DFT results

| Compound | Symmetry | Theory | Electronic specific heat coefficient γ calculated with r2SCAN [mJ/(mol K²)] |
|---|---|---|---|
| sudburyite (PdSb) | - | r2SCAN with the coupling to phonons | 3.06 |
| Ti<sub>4</sub>GeN<sub>2</sub> | No. 63 | r2SCAN with the coupling to phonons | 9.48 |
| IrHo<sub>3</sub>B<sub>7</sub> | No. 63 | r2SCAN with the coupling to phonons | 6.87 |
| DyAgTl2 | I4/mmm | r2SCAN with the coupling to phonons | 4.90 |
| Hf<sub>4</sub>N<sub>3</sub> | No. 12 | r2SCAN with the coupling to phonons | 8.31 |
| Cu<sub>2</sub>Te<sub>2</sub>Se | No. 2 | r2SCAN with the coupling to phonons | 3.79 |
| Ta4C3 | R3m | r2SCAN with the coupling to phonons | 3.79 |
| NbPt6Ga | P4/mmm | r2SCAN with the coupling to phonons | 4.46 |
| Al<sub>3</sub>TcSm<sub>2</sub> | No. 194 | r2SCAN with the coupling to phonons | 7.63 |
| Zr3Co3Al | Cmcm | r2SCAN with the coupling to phonons | 15.63 |
| AlZn<sub>2</sub>Cu<sub>3</sub> | No. 65 | r2SCAN with the coupling to phonons | 3.65 |
| Hf<sub>2</sub>SiAs<sub>3</sub> | No. 115 | r2SCAN with the coupling to phonons | 5.78 |